First-principles data

cubic Ni3PtN (nickel platinum nitride) (space group Pm-3m, #221) / PBEsol+DMFT / long-time d-shell moment in the paramagnet (maximum over sites): 0.206 μ_B / maximum instantaneous local moment of a d shell: 1.091 μ_B / quasiparticle mass enhancement: 1.539
rhombohedral Fe-Ni-Ga compound Fe2Ni2Ga (space group R-3m, #166) / DFT (PBEsol) / transverse sound velocity v_t of the polycrystalline aggregate: 2.344 km s⁻¹ / Θ_D (elastic): 351.5 K